First-principles data

the gas-phase reaction AgCl(C2H4) → AgCl + C2H4 was studied in PBE0-D3(BJ), where its interatomic distance from silver to the carbon atom of the leaving ligand in the reactant equals 2.251 angstrom, its cumulative Wiberg-Mayer bond order of the leaving ligand to the remaining fragment equals 0.51, its net charge on the dissociating ligand in the undissociated reactant from Bader analysis equals 0.13 e and its vertical electronic dissociation energy (unrelaxed fragments) equals 127 kJ/mol. Within rev-vdW-DF2, an interstitial N atom beneath the Mo(111) surface (1.9 N/nm², most stable site at depth ≤ 2.15 Å) (remark: this method missed its lab check on pure metals) is found to have a N absorption energy E$_{abs}$ referenced to gas-phase NH$_3$ − 3/2 H$_2$ (negative values are exothermic) of 0.89 eV and an E − E(N on surface) of 1.63 eV. Within HSE06+rVV10 on r2SCAN+rVV10 geometries, single Sb atom on freestanding 1H-WSe$_2$ monolayer with two adjacent Se column vacancies (four Se atoms missing) (adatom binding site, substrate supercell of 77 atoms) is found to have an E$_{HOMO}$ − E$_{vac}$ (atom side) of -5.47 eV and a lowest unoccupied level relative to vacuum on the atom side of -4.87 eV. Within RPBE//rev-vdW-DF2, the reaction Mo((CH3)3CNH2)((CH3)3CN)N* → Mo((CH3)3CN)N* + (CH3)3CNH2* on Mo/N-terminated β-Mo2N(001) (remark: this method puts whole depositions too far uphill; the program warned about an electronic state) is found to have a reaction energy for separately adsorbed reactants and products of 0.16 eV. The reaction [C2H2N3]* + MoO2Cl2 → Cl* + [C2H2N3]MoO2Cl at a full inhibitor layer of 1,2,4-triazole (bound by triazole + NH2* → C2H2N3* + NH3; 3.4 per nm²), less one molecule per cell, on amorphous Si3N4 with 4.3 NH2 and 4.3 NH per nm² (1.16 nm² cell) was studied in HSE06-D3(BJ)//r2SCAN+rVV10 (remark: not checked against measurements; its edge-sharing tetrahedra may be unusually reactive; one patch of a glass that a learned potential made; the slab has a lower form), where its transition-state energy relative to the separated reactants equals 1.35 eV, its activation energy from the adsorbed state equals 2.79 eV, its reaction energy before product desorption, relative to the separated reactants equals -0.49 eV and its reaction energy from the separated reactants to the separated products equals 0.37 eV. Mixed 1/2⟨111⟩ dislocation (character angle 71°) with an N interstitial in cubic W [Im-3m, No. 229] (dislocation with b = 1/2⟨111⟩ lying along ⟨111⟩ in the (110) slip plane, defect–image distance 8.2 Å along the line) was studied in PBEsol, where its nearest-neighbor distance of N at the dislocation core equals 2.04 angstrom, its Löwdin atomic charge of N at the dislocation core equals -0.64 e, its distance of the lowest-energy site from the dislocation core centre equals 2.5 angstrom and its excess Voronoi volume of the lowest-energy site, evaluated in the undecorated dislocation core equals 10.2 %. An N atom (in a molecule with no bond to the surface; bonded to 2 C and Hf; accepting an H bond from O; one of 3 alike) of intact adsorbed HfCp(NMe2)3 on α-cristobalite SiO2(101) with 4.9 single silanols per nm² (coverage 0.61 per nm²) was studied in HSE06 ΔSCF on r2SCAN+rVV10 geometries (remark: not checked against measurements), where its N 1s core-level shift relative to N bonded to 2 C and one Hf in gas-phase CpHf(NMe2)3 equals 0.95 eV. Within PBE0-D3(BJ)//ωB97X-D3(BJ), neutral loss of NH$_2$ on electron ionization of gaseous ReO$_3$(NH$_2$) (products: ReO$_3$⁺ + NH$_2$ + 2 e⁻) (remark: not checked against measurements) is found to have a 0 K thermochemical threshold energy of 14.61 eV. Within r2SCAN, β-Ga$_2$O$_3$ (C2/m) with substitutional Cl_O at a concentration of 3.2×10²¹ cm⁻³ (5.56% of O sites) (periodic array of neutral dopants, site beside 3 Ga (1 of them tetrahedral), at the undoped r2SCAN lattice) (remark: the same calculation in HSE06 missed its lab check) is found to have a change in optical m* on switching on spin-orbit coupling for the pristine host in the rigid-band approximation (RBA) at the same n-type carrier density of 0.0 %. the gas-phase reaction TiCp(OMe)3 + SiH4 → TiCpH(OMe)2 + SiH3(OMe) was studied in CCSD(T)//PBE0-D3(BJ) (remark: not checked against measurements), where its H$_{TS}$ − ΣH(separated reactants) at 298 K, one step equals 42.5 kJ/mol. B3-type GaN with Er at 50% cation-site occupancy (fully relaxed, single Ga$_{24}$Er$_{24}$N$_{48}$ SQS) was studied in r2SCAN+rVV10, where its mean atomic charge of Ga from Bader analysis equals 1.58 e, its mean atomic charge of Er from Bader analysis equals 1.88 e and its mean atomic charge of N from Bader analysis equals -1.73 e. Within HSE06 on r2SCAN geometries, a Ga atom (bonded to 4 O at 1.79 to 1.90 Å) in low-density non-crystalline InGaZnO$_4$ (mass density 5.53 g/cm³) (quenched structure 8, no defects) (remark: such values missed their lab check; a learned potential made the glass) is found to have a quadrupole interaction constant C_Q of the ⁷¹Ga nucleus of -16.2 MHz.